formula, symmetry, functional, result
rubidium barium rhenium oxide RbBa₂ReO₆, No. 14, r2SCAN shifted to the HSE06 gap, lowest photon energy with direct absorption coefficient α_dir ≥ 1 μm⁻¹ 3.80 eV; theoretical blueshift of the absorption onset from the bandgap 0.33 eV; lowest photon energy with direct absorption coefficient α_dir ≥ 10 μm⁻¹ 4.13 eV; coefficient of direct absorption for 589 nm light 0.00 per μm; ideal PCE at 0.5 μm absorber thickness (direct transitions only) 0.3 %
palladium germanide Pd₅Ge, No. 12, DFT-r2SCAN, imaginary part of the interband dielectric function at 3 eV 11; imaginary part of the interband dielectric function at 5 eV 5.8
rubidium potassium sodium hydride RbK₂NaH₄, No. 63, DFT-r2SCAN, V/N 23 Å3/atom
C2H3K2O5P, P21/c, r2SCAN+rVV10 shifted to the HSE06 gap, "principal refractive index at 589 nm (axis inclined 26° to c) 1.55; refractive index along the b axis at 589 nm 1.60; n (λ = 589 nm, E at 19° to a) 1.61"
Sr-Pt-Ag compound Sr₂PtAg, No. 11, DFT-r2SCAN, average Sr Bader charge 1.33 e; average Pt Bader charge -1.72 e; average Ag Bader charge -0.94 e
Sr-Au-In compound SrAu₂In₃, No. 12, DFT-r2SCAN, electronic DOS at the Fermi energy 0.36 per eV per atom
Sm4Si2O7Se3, I41/amd, DFT-r2SCAN, energy offset between the first and second valence bands 0.18 eV
La-Pd-Ag compound LaPdAg, No. 51, DFT-r2SCAN, 5d-projected electron count per La site in the occupied bands 2.0; occupied La 5d band center relative to the Fermi level -2.39 eV; 4f-projected electron count per La site in the occupied bands 0.2; occupied La 4f band center relative to the Fermi level -2.24 eV; 4d-projected electron count per Pd site in the occupied bands 9.3; occupied Pd 4d band center relative to the Fermi level -3.11 eV